Compound, Space group, System, Theory, Remark, Result
Cu2O, Pn-3m, "N on O's site next to Zn on Cu's site, charge 0, atom: Cu with 1 N at 1.82 Å and 1 O at 1.86 Å, 1.8 Å from the defect", HSE06 ΔSCF on r²SCAN geometries, "such values missed their lab check, which had only other elements", Cu 2p core-level shift relative to the perfect crystal -0.13 eV
gaseous Mn(CF3)(CO)4, -, name: tetracarbonyl(trifluoromethyl)manganese, ωB97M-V//ωB97X-D3(BJ), -, Mn 3d contribution to the orbital occupied by the extra electron at the optimized anion geometry 47 %; C 2p contribution to the orbital occupied by the extra electron at the optimized anion geometry 28 %; O 2p contribution to the orbital occupied by the extra electron at the optimized anion geometry 12 %; C 2s contribution to the orbital occupied by the extra electron at the optimized anion geometry 5 %; contribution from outside the free atoms' occupied shells to the extra electron's orbital in the optimised anion 5 %; root-mean-square radius of the excess electron's orbital at the optimized anion geometry 1.7 Å